DFT results

[SevenNet-0 (machine-learned potential)] TbPdC2 in Amm2: bulk modulus = 129 GPa
[HSE03] Mg₂ZnTi in No. 123: bulk modulus = 68 GPa
[DFT-r2SCAN] Eu3ScPt4 in P4/mmm: bulk modulus = 90 GPa
[DFT-r2SCAN] Ni₂Cr₃ in No. 123 (remark: doubtful): bulk modulus = 157 GPa
[SevenNet-l3i5 (machine-learned potential)] Zr₂HfScN₄ in No. 10: bulk modulus = 238 GPa
[PET-OMat-S (machine-learned potential)] Lu4ZrAg5 in P4/mmm, on the lattice of Sc4ZrAg5: bulk modulus = 113 GPa
[CAM-B3LYP] Zn₅SeTe₄ in No. 119: bulk modulus = 52 GPa
[PET-MAD-S 1.6 (machine-learned potential)] ZnPbSe₂ in No. 12: bulk modulus = 44 GPa